| Crystal | System | Theory | Remark | Result |
|---|---|---|---|---|
| decomposition of surface-bound H$_{2}$O$_{2}$ to surface-bound OOH and hydrogen adatom on W(110) | - | harmonic transition-state theory on r2SCAN+rVV10//rev-vdW-DF2 | the same calculation in rev-vdW-DF2 missed its lab check on barriers; probably too high; only an estimate, as no saddle converged; a reactant or product has no intact minimum | log₁₀(k_−1/s⁻¹), reverse step, per site with θ = 1 for each reacting adsorbate, T = 300 °C 10.0 |
| dissociation of adsorbed RuO$_{4}$ into adsorbed RuO$_{3}$ and O on CO-precovered Ru(0001) (7.9 CO per nm²) | simulation cell of 1.02 nm² in the surface plane | harmonic transition-state theory on optB88-vdW//rev-vdW-DF2 | the same calculation in rev-vdW-DF2 missed its lab check on clean surfaces' barriers | log₁₀(k_−1/s⁻¹), reverse step, per site with θ = 1 for each reacting adsorbate, T = 300 °C 4.8; log10 of the unblocked reaction probability per gas-surface encounter at 300 °C (no blocking by the layer) 0.0 |
| CH$_{2}$C(ads) → CH$_{2}$(ads) + C(ads) on mixed-terminated (Ni/Si) NiSi(111) | - | harmonic transition-state theory on rev-vdW-DF2 | this method missed its lab check on barriers; the surface itself rearranges; the saddle has no imaginary mode on a rigid slab | log₁₀(k_−1/s⁻¹), reverse step, per site with θ = 1 for each reacting adsorbate, T = 300 °C -3.0 |
| the reaction IrCp(CO)2* + O* → IrCp(CO)* + CO2* on Ir(211) | - | harmonic transition-state theory on optB88-vdW//rev-vdW-DF2 | the same calculation in rev-vdW-DF2 missed its lab check on barriers; a lower path, on which other bonds change too, may exist; only an estimate, as no saddle converged | log₁₀(k_−1/s⁻¹), reverse step, per site with θ = 1 for each reacting adsorbate, T = 300 °C 1.6 |
| SiH$_{2}$I$_{2}$(ads) → SiH$_{2}$I(ads) + I(ads) on Si-terminated C54-phase TiSi$_{2}$(111) | - | harmonic transition-state theory on r2SCAN+rVV10//rev-vdW-DF2 | the same calculation in rev-vdW-DF2 missed its lab check on barriers; it probably has a faster way to split | log₁₀(k_−1/s⁻¹), reverse step, per site with θ = 1 for each reacting adsorbate, T = 300 °C 0.9; log10 of the reaction probability per incident gas molecule at 300 °C -3.6 |
| surface decomposition of AlBrCl* to AlBr* + Cl* on the Al termination of Al$_{3}$Ta(110) | - | harmonic transition-state theory on rev-vdW-DF2 | this method missed its lab check on barriers; the surface itself rearranges | log₁₀(k_−1/s⁻¹), reverse step, per site with θ = 1 for each reacting adsorbate, T = 300 °C 12.5 |
| the reaction cyclo[CH2CH2CH2CH2CH2]* → cyclo[CH2CH2CH2CH2CH]* + H* on Si-terminated NiSi2(111) | - | harmonic transition-state theory on RPBE//rev-vdW-DF2 | - | log₁₀(k_−1/s⁻¹), reverse step, per site with θ = 1 for each reacting adsorbate, T = 300 °C -2.7; log10 of the reaction probability per incident gas molecule at 300 °C -19.9 |
| reaction Rh(C2H4)2(acac)* + H* → Rh(C2H4)2* + Hacac* on Rh(211) | Hacac: acetylacetone (enol), acac: acetylacetonate | harmonic transition-state theory on r2SCAN+rVV10//rev-vdW-DF2 | the same calculation in rev-vdW-DF2 missed its lab check on barriers; a pose with a barely broken bond is lower; only an estimate, as no saddle converged; the slab's lower magnetic state isn't used | log₁₀(k_−1/s⁻¹), reverse step, per site with θ = 1 for each reacting adsorbate, T = 300 °C -8.3 |
| the reaction CNH2* → NH2* + C* on Mo(111) | - | harmonic transition-state theory on r2SCAN+rVV10//rev-vdW-DF2 | the same calculation in rev-vdW-DF2 missed its lab check on barriers; a lower minimum than the products' lies just after the saddle | log₁₀(k_−1/s⁻¹), reverse step, per site with θ = 1 for each reacting adsorbate, T = 300 °C -1.5 |
| splitting of adsorbed Si$_{3}$H$_{8}$ into adsorbed SiH$_{3}$SiHSiH$_{3}$ and one hydrogen adatom on the silicon-terminated (210) face of TiSi (axis lengths b < c < a) | - | harmonic transition-state theory on rev-vdW-DF2 | this method missed its lab check on barriers; it probably has a faster way to split | log₁₀(k_−1/s⁻¹), reverse step, per site with θ = 1 for each reacting adsorbate, T = 300 °C 7.7; log10 of the reaction probability per incident gas molecule at 300 °C 0.0 |
| surface decomposition of CH$_{3}$I* to CH$_{3}$* + I* on the Si termination of CoSi$_{2}$(111) | - | harmonic transition-state theory on RPBE//rev-vdW-DF2 | - | log₁₀(k_−1/s⁻¹), reverse step, per site with θ = 1 for each reacting adsorbate, T = 300 °C -5.2; log10 of the reaction probability per incident gas molecule at 300 °C -10.8 |
| SiH$_{3}$SiH$_{2}$SiH$_{2}$* → SiH$_{3}$SiH$_{2}$* + SiH$_{2}$* on Si-terminated RhSi(011) (MnP type, lattice parameters b < a < c) | - | harmonic transition-state theory on r2SCAN+rVV10//rev-vdW-DF2 | the same calculation in rev-vdW-DF2 missed its lab check on barriers; an adsorbate has partly split; the saddle has no imaginary mode on a rigid slab | log₁₀(k_−1/s⁻¹), reverse step, per site with θ = 1 for each reacting adsorbate, T = 300 °C 0.9 |
| reaction Ni(CH2CHCH2)(Cp)* → Ni(CH2CHCH2)* + (Cp)* on Al/Ni-terminated NiAl(110) precovered with 12.8 Al per nm² | simulation cell of 0.94 nm² in the surface plane | harmonic transition-state theory on RPBE//rev-vdW-DF2 | the surface itself rearranges; DFT didn't follow the whole path | log₁₀(k_−1/s⁻¹), reverse step, per site with θ = 1 for each reacting adsorbate, T = 300 °C -12.9 |
| Ti(NH)I$_{3}$*-to-Ti(HI)NI$_{2}$* step over the N/Ti-terminated TiN(100) facet | - | harmonic transition-state theory on r2SCAN+rVV10//rev-vdW-DF2 | the same calculation in rev-vdW-DF2 missed its lab check on barriers; a bond is so stretched that an adsorbate may be little more than its pieces | lg(k$_{rev}$/s⁻¹) at 300 °C 10.7 |
| reaction Ti(C6H6)* → Ti(cyclo[CCHCHCHCHCH])* + H* on Al-terminated γ-TiAl(110) | - | harmonic transition-state theory on r2SCAN+rVV10//rev-vdW-DF2 | the same calculation in rev-vdW-DF2 missed its lab check on barriers; the slab's lower magnetic state isn't used | log₁₀(k_−1/s⁻¹), reverse step, per site with θ = 1 for each reacting adsorbate, T = 300 °C 0.3 |
| bond scission in SiI$_{4}$* giving SiI$_{3}$* + I* on Si-terminated tetragonal MoSi$_{2}$(112) after adsorption of an additional 7.3 Si atoms nm⁻² | simulation cell of 1.24 nm² in the surface plane | harmonic transition-state theory on optB88-vdW//rev-vdW-DF2 | the same calculation in rev-vdW-DF2 missed its lab check on clean surfaces' barriers; the surface itself rearranges; the layer rearranges into a lower form than its reference; the search may have missed a lower arrangement of the layer | log₁₀(k_−1/s⁻¹), reverse step, per site with θ = 1 for each reacting adsorbate, T = 300 °C -1.1 |
| Cl abstraction from SiClN(C(CH$_{3}$)(NCH(CH$_{3}$)$_{2}$))(CH(CH$_{3}$)$_{2}$)* by the Ni-terminated δ-Ni$_{2}$Si(100) surface (axes b < a < c) to form SiN(C(CH$_{3}$)(NCH(CH$_{3}$)$_{2}$))(CH(CH$_{3}$)$_{2}$)* + Cl* | - | harmonic transition-state theory on r2SCAN+rVV10//rev-vdW-DF2 | the same calculation in rev-vdW-DF2 missed its lab check on barriers; the surface itself rearranges | log₁₀(k_−1/s⁻¹), reverse step, per site with θ = 1 for each reacting adsorbate, T = 300 °C 9.3 |
| reaction OH* → H* + O* on Co/Si-terminated CoSi(100) precovered with 15.4 Si per nm² | simulation cell of 1.17 nm² in the surface plane | harmonic transition-state theory on r2SCAN+rVV10//rev-vdW-DF2 | the same calculation in rev-vdW-DF2 missed its lab check on clean surfaces' barriers; the surface itself rearranges; the layer rearranges into a higher form than its reference, and a lower one may exist; the barrier may be too high, as the path starts above the reactants' lowest state; the slab's lower magnetic state isn't used | log₁₀(k_−1/s⁻¹), reverse step, per site with θ = 1 for each reacting adsorbate, T = 300 °C -1.8 |
| the reaction TiBr* + H* → Ti* + HBr* on Al-terminated Al3Ti(110) | - | harmonic transition-state theory on r2SCAN+rVV10//rev-vdW-DF2 | the same calculation in rev-vdW-DF2 missed its lab check on barriers; the saddle is mainly another motion than the bond's breaking | log₁₀(k_−1/s⁻¹), reverse step, per site with θ = 1 for each reacting adsorbate, T = 300 °C 12.2 |
| elementary step Cu(CH$_{3}$CH(CH$_{2}$)NC(CH$_{3}$)NCH(CH$_{3}$)CH$_{3}$)* ⟶ Cu* + CH$_{3}$CH(CH$_{2}$)NC(CH$_{3}$)NCH(CH$_{3}$)CH$_{3}$* on Al-terminated θ-phase CuAl$_{2}$(001) | - | harmonic transition-state theory on RPBE//rev-vdW-DF2 | the surface itself rearranges; the saddle has no imaginary mode on a rigid slab | log₁₀(k_−1/s⁻¹), reverse step, per site with θ = 1 for each reacting adsorbate, T = 300 °C 6.1 |
| elementary step CH$_{2}$OH* → CH$_{2}$* + OH* on the Mo/N termination of β-Mo$_{2}$N(001) | - | harmonic transition-state theory on rev-vdW-DF2 | this method missed its lab check on barriers | log₁₀(k_−1/s⁻¹), reverse step, per site with θ = 1 for each reacting adsorbate, T = 300 °C -1.3 |
| the reaction NbF5* → NbF4* + F* on Si-terminated NbSi2(10-12) | - | harmonic transition-state theory on RPBE//rev-vdW-DF2 | - | log₁₀(k_−1/s⁻¹), reverse step, per site with θ = 1 for each reacting adsorbate, T = 300 °C 2.3; log10 of the reaction probability per incident gas molecule at 300 °C -10.9 |
| surface reaction AlH(CH$_{3}$)_ads → Al(CH$_{3}$)_ads + H_ads on IrAl(110), Al/Ir termination | - | harmonic transition-state theory on rev-vdW-DF2 | this method missed its lab check on barriers | log₁₀(k_−1/s⁻¹), reverse step, per site with θ = 1 for each reacting adsorbate, T = 300 °C 11.0 |
| reaction CoCp2* → Co(Cp)* + (Cp)* on Al/Co-terminated CoAl(110) | - | harmonic transition-state theory on r2SCAN+rVV10//rev-vdW-DF2 | the same calculation in rev-vdW-DF2 missed its lab check on barriers; the energy of spin polarization is rev-vdW-DF2's; the saddle has no imaginary mode on a rigid slab; DFT didn't follow the whole path; the slab's lower magnetic state isn't used | log₁₀(k_−1/s⁻¹), reverse step, per site with θ = 1 for each reacting adsorbate, T = 300 °C -8.8 |